DFT results

| Crystal | Space group | Case | Method | Remark | Calculated energy band gap [eV] |
|---|---|---|---|---|---|
| 4H-Ge | - | -1.2% (0001) biaxial strain | DFT-HSE06 | - | 0.44 |
| GeRu4Si3 | R3 | - | DFT-PBE | - | 0.19 |
| HfZrO4 | P-4m2 | - | DFT-HSE06 | - | 5.89 |
| Ti2NbW3Al10 | P4mm | +1.5% biaxial strain in the (110) plane | DFT (LDA) | - | 0.00 |
| Ga2SSe3Tl2 | P3m1 | - | HSE06@PBE | doubtful: the gap is so narrow that the bands may be crossed or inverted | 0.12 |
| AuCu5I6 | P3m1 | +2% (11-20) biaxial strain | DFT (LDA) | - | 0.62 |
| Cd4SSe2Te | P3m1 | - | DFT-r2SCAN | - | 0.47 |
| BaCs2O12V4 | P4/mmm | - | PBE0 | - | 5.01 |